{"compound": "Hf0.5Zr0.5O2 in the tetragonal P42/nmc phase", "system": "+1% biaxial strain relative to the polar phase's (101) plane, lowest-energy orientation for this phase, one Hf16Zr16O64 SQS cell", "method": "r2SCAN meta-GGA", "remark": "not checked against measurements", "average high-frequency dielectric constant ε∞": 4.90}
{"compound": "bare TiN(100)", "system": "reaction Zr(NMe2)4 → C8H23N4Zr* + H* (by C-H scission, on the surface's metal atoms; Zr(NMe2)4 = tetrakis(dimethylamido)zirconium) at a full inhibitor layer of acetic acid (bound by AcOH → C2H3O2* + ½ H2; 5.6 per nm²), 1.78 nm² cell, gas at 10 Pa", "method": "transition-state theory on optB88-vdW//r2SCAN+rVV10", "remark": "not checked against measurements; from a constrained structure, not a true saddle; its electronic state is in doubt; the final products' energy is unknown; with estimated vibrations", "log10 of the net rate per site in s⁻¹ at 150 °C, ignoring competing reactions": -34.6, "log10 of the net rate per site in s⁻¹ at 250 °C, ignoring competing reactions": -29.5, "log10 of the net rate per site in s⁻¹ at 350 °C, ignoring competing reactions": -26.0}
{"compound": "reduced-density amorphous InGaZnO4 (ρ = 5.53 g cm⁻³)", "system": "O atom (bonded to 2 In and 1 Zn; 2.67 Å from the defect) at an O vacancy holding one H (charge +1; as H on metal; the missing O was bonded to 1 In and 2 Ga; nearest metals Ga at 1.8 Å, Ga at 1.8 Å, In at 2.2 Å, Zn at 3.4 Å and In at 3.4 Å)", "method": "LAK on r2SCAN geometries", "remark": "such values missed their lab check; a learned potential made the glass", "C_Q(¹⁷O) [MHz]": -4.57}
{"compound": "amorphous Al2O3 sandwiched between Mo(110) electrodes with 6.2 additional O atoms/nm²", "system": "Al atom (bonded to 4 O at 1.80 to 1.96 Å and 2 Mo at 2.70 to 2.78 Å; 1.6 Å from the defect's centre; 2.4 Å into the amorphous Al2O3 from the electrode's outer plane) at an O vacancy (1.2 Å outside the electrode's outer plane) in a stack", "method": "LAK ΔSCF on r2SCAN geometries", "remark": "atoms' shifts narrowly missed their lab check; one small model of the interface; the stack has a lower, rebuilt form; the oxide's binding energies are probably too high", "aluminum 2p photoelectron binding energy Eb below the Fermi level, calibrated to one experimental reference line [eV]": 73.76}
{"compound": "α-PbO2-type TiO2 with 6 Hf substituted for Ti per 8 formula units", "system": "single quasirandom atomic arrangement, relaxed to σij = 0", "method": "DFT (PBEsol)", "remark": "the same calculation in r2SCAN+rVV10 missed its lab check; these methods wrongly put other TiO2 phases below rutile; the α-PbO2-type cell's phonons weren't tested", "energy relative to rutile [meV per formula unit]": -58.6}
{"compound": "SiHI* → SiH* + I* on the Si-terminated TaSi2(10-12) surface", "method": "r2SCAN+rVV10//rev-vdW-DF2", "remark": "the same calculation in rev-vdW-DF2 missed its lab check", "reaction barrier measured from the adsorbed reactant [eV]": 0.49}
{"compound": "a free-standing (100) film of 6 cation layers cut from brookite (Pbca) TiO2", "system": "indexed on a 9.2 × 5.4 × 5.1 Å cell, with 1 H2O taken up on each face per 28 Å² cell", "method": "one-shot HSE06 on r2SCAN+rVV10 orbitals and geometries", "remark": "the same calculation in r2SCAN+rVV10 missed its lab check", "specific surface energy (mean of both faces, relative to the crystal and free H2O at 0 K) [J m⁻²]": 0.3, "ΔE_ads per H2O vs. the bare slab (exothermic if negative) [eV]": -1.125}
{"compound": "cation-codoped polar orthorhombic ZrO2 containing Lu (3.12% of cation sites) and Ta (3.12% of cation sites)", "system": "stress-free, single Zr30LuTaO64 special quasirandom structure, collective polarization reversal through the nonpolar tetragonal intermediate", "method": "r2SCAN+rVV10", "mean anion displacement between the two polarization states, relative to the cations [Å]": 0.575, "effective charge per anion over the polarisation reversal path [e]": -1.97}